First-principles data

| Crystal | Space group | Theory | Remark | E_form [eV atom⁻¹] |
|---|---|---|---|---|
| trigonal ZrPCl | P3m1 | DFT (LDA) | doubtful: it includes the strain energy of another functional's geometry | -1.2 |